formula, symmetry, theory, result
HK2PZn, P21/m, r2SCAN shifted to the HSE06 gap, "refractive index at 589 nm at 9° to the c axis 2.24; n (λ = 589 nm, E nearly ⊥ bc) 2.35; refractive index n along [010] at λ = 589 nm 2.85"
Cl6KMgY, P-31c, r2SCAN+rVV10 shifted to the HSE06 gap, real part of the refractive index at 589 nm with the electric field perpendicular to c 1.68; RI at 589 nm (along c) 1.66